triclinic VIBr2 (P-1); r2SCAN+U; formation energy per atom -0.90 eV/atom
tetragonal LiZn2InSe4 (P-42m); G0W0@r2SCAN; theoretical minimum direct gap minus fundamental gap from G0W0, excluding exciton binding 0.00 eV
K2InH2(BH4) (P21/m); r2SCAN; net magnetic moment μ 0.00 μ_B/atom
KSiH3 (R3m); r2SCAN; theoretical lowest direct bandgap 3.24 eV
triclinic ZnAl3SiN5 (P1); r2SCAN; ρ_calc 3.91 g/cm³; energy above the convex hull of competing phases 8 meV per atom; E_coh 5.44 eV/atom
delafossite YCuO2 (R-3m); r2SCAN; average potential for lithium uptake down to 0.05 V 1.51 V; capacity for lithium uptake on discharge to 0.05 V 223 mAh/g; volume expansion on discharge to 0.05 V vs. Li metal 9 %
CoNi3Be4 (Im-3m); PBE; ρ_calc 6.39 g/cm³; E_coh 4.74 eV/atom; total DOS at the Fermi energy 0.18 per eV per atom
La2PtSi3 (Imm2); r2SCAN; net magnetic moment μ 0.00 μ_B/atom
Ag6Ge (P63/m); r2SCAN+rVV10; theoretical E_g 0.00 eV
Hf2SiO6 (P-1); r2SCAN; theoretical lowest direct bandgap 5.51 eV
inverse trirutile Mn2TeO6 (P42/mnm); r2SCAN; formation energy per atom -1.65 eV/atom
Cd(OH)2 (P-3m1); r2SCAN+D3; net magnetic moment μ 0.00 μ_B/atom